Formula & Symmetry & System & Theory & Remark & Electron effective mass m* [m₀] \\
\hline
sodium ytterbium selenide NaYbSe2 & P6_3/mmc & - & HSE06 & - & 0.50 \\
InHSe & P-1 & - & mBEEF & - & 0.28 \\
zinc gallium oxide Zn2Ga2O5 & R3m & - & r²SCAN & - & 0.23 \\
zinc hafnium tin oxide Zn2HfSnO6 & R3 & 1/1 superlattice & r²SCAN & - & 0.31 \\
ordered Mg0.25Hg0.25Cd0.5Se & I-4 & 1/1 superlattice & MGGAC & - & 0.17 \\
ordered CuAl0.5In0.5Br4 & C2 & 2/2 superlattice & r²SCAN & - & 0.61 \\
ordered Mg0.5Zn0.5S & P3m1 & 3/3 superlattice & r²SCAN+rVV10 & - & 0.24 \\
wurtzite-derived Mg2SbN3 & Cmc2_1 & - & TASK & - & 0.29 \\
YLuAg2Te4 & P-3m1 & 1 + 1 superlattice & PBEsol & doubtful: the gap is so narrow that the bands may be inverted & 0.35 \\
ordered Ba0.5Sr0.5LaNO & R3m & 1/1 superlattice & r²SCAN & - & 0.65 \\
chalcopyrite magnesium silicon phosphide & I-42d & - & PBEsol & - & 0.34 \\
ordered Si0.5Ge0.5S2 & Pc & 2/2 superlattice & PBEsol & - & 0.95 \\
PNBrCl & Cm & 1/1 superlattice & rev-vdW-DF2 & doubtful & 2.60 \\
ordered KAl0.5In0.5Sb & Cm & 3/3 superlattice & r²SCAN & - & 0.25 \\
barium strontium magnesium sulfide Ba2SrMgS4 & P2/m & - & PBEsol & - & 0.43 \\
YScTa2Ir4Sb4 & Pm & 1/1 superlattice & r²SCAN & - & 0.64 \\